First-principles data

| crystal | symmetry | system | functional | result |
|---|---|---|---|---|
| Ir2BC3 | Fmm2 | - | LDA | DOS near EF (about ±0.4 eV) 0.237 states/eV per atom |
| Zr-Fe-Zn compound Zr3Fe8Zn | R3m, rhombohedral | spin polarization neglected | OFR2 | DOS near EF (about ±0.4 eV) 1.622 states/eV per atom |
| Ni3PdRu2GeSi2 | Ama2, orthorhombic | under 1.5 GPa | r2SCAN | DOS near EF (about ±0.4 eV) 0.567 states/eV per atom |
| Au-Ag-Cu-Sn compound Au7AgCuSn3 | Imm2, orthorhombic | - | PBEsol | DOS near EF (about ±0.4 eV) 0.310 states/eV per atom |
| TaMo3Se8 | Imm2 | - | r2SCAN | DOS near EF (about ±0.4 eV) 0.303 states/eV per atom |
| tantalum germanide TaGe2 | Pnma, orthorhombic | +1% uniaxial deformation along [100] | PBEsol | DOS near EF (about ±0.4 eV) 0.463 states/eV per atom; E_strained − E_unstrained 0.981 meV atom⁻¹; uniaxial stress (+ tensile, − compressive) 2.133 GPa |
| palladium platinum bismuth oxide PdPtBi2O8 | P2/m, monoclinic | (100) in-plane biaxial strain of +1%, no out-of-plane cell relaxation | PBEsol | DOS near EF (about ±0.4 eV) 0.432 states/eV per atom; E_strained − E_unstrained 2.471 meV atom⁻¹; avg. in-plane stress (+ = tension) 3.448 GPa |
| Mg6ZnAl | Cmmm | Cmmm order | vdW-DF2 | DOS near EF (about ±0.4 eV) 0.400 states/eV per atom |